Simulation summary

Crystal, Symmetry, Method, Remark, Result
VO4BFH, No. 2, r2SCAN+U+rVV10, -, K_0 29 GPa
TiPb2OF6, No. 1, HSE06, -, calculated minimum vertical gap between the valence and conduction bands 5.44 eV; calculated E_g^SOC 5.29 eV
CsSc10Te12, P21/m, r2SCAN, -, formation energy per atom -1.4 eV atom⁻¹
ErGeSe3, No. 148, HSE06+D3, 4f moments left out, net spin moment 0.0 μB per atom